Calculated properties

triclinic ordered Sr0.25Ca1.75Ni (P1) was studied in hybrid DFT (HSE06) (remark: doubtful: it includes the strain energy of another functional's geometry), where its mixing energy relative to Ca2Ni and Sr2Ni in the C2/m structure equals 3.911 meV per atom.
Within hybrid DFT (HSE06), Sr5Ca3Ni4 (P1) (remark: doubtful: it includes the strain energy of another functional's geometry) is found to have a mixing energy relative to Ca2Ni and Sr2Ni in the C2/m structure of 6.102 meV per atom.